Computed values

## K3YLu2Te6 in C2/m
r2SCAN-L results
E_f: -1.5 eV/atom